Computed values

formula, space group, case, functional, result
BaPd2Au3, P6/mmm, -, r2SCAN, volume 20.9 Å³/atom
brownmillerite C2A, -, -, r2SCAN+rVV10, shear modulus 86 GPa; Young's modulus 219 GPa
HfZr2N4, Pnma, carriers: holes, "HSE06 with spin-orbit coupling where it matters, averaged at 300 K, over all directions", mean hole mass in HSE06 1.03 mₑ
Ag2ZnIn2S5, Cm, -, HSE06, volume 23.7 Å³/atom
Zn5In2Te8, I-4m2, -, r2SCAN+rVV10, magnetic moment 0.00 μB/atom
HgGeSe, P2_1/m, -, r2SCAN+rVV10, formation energy -0.09 eV/atom
La5Ni2Al3, Cmcm, -, r2SCAN, density 5.78 g/cm³; energy above competing phases 3 meV/atom; cohesive energy 4.39 eV/atom; states at Fermi level 0.84 per eV per atom
Ta3Al2Si4, C2, (131) slab, r2SCAN, surface energy 2.17 J/m2
K2Cd2O3, P2_1/c, -, r2SCAN, density 4.58 g/cm³; energy above competing phases 0 meV/atom; cohesive energy 3.05 eV/atom
V3N2, P6_3/mmc, -, r2SCAN, volume 9.6 Å³/atom
Ag3Hg2In3Te8, P-4, (110) surface, r2SCAN, surface energy 0.25 J/m2
ordered Mg0.5Hg0.5Se, I-42d, -, r2SCAN, calculated least direct gap 1.21 eV
MgGaGeN3, Cc, -, r2SCAN, formation energy -0.70 eV/atom
ordered Mg0.75Cd0.25S, P-43m, Na on the Mg site, "the study of a defect (r2SCAN, against HSE06's band edges, with one trapped carrier's self-interaction removed)", "defect's formation energy in mid-gap, under the growth that favours it 0.59 eV"
In3GaAl8P12, P1, -, r2SCAN, formation energy -0.63 eV/atom
ordered In0.2Al0.8Sb, Imm2, (110) slab, r2SCAN, surface energy 0.73 J/m2